Computed values

DFT-PBEsol predicts that ordered Cs0.5K0.5LiTe (P-3m1) (remark: without LO-TO splitting) has a top optical phonon of 268 cm⁻¹. DFT-PBEsol predicts that Cd8SeTe7 (P-42m) (on the lattice of Hg8SeTe7) has a mean distance to the nearest neighbour of 2.771 Å and a mean distance from the Cd site to its 4 nearest neighbours of 2.800 Å.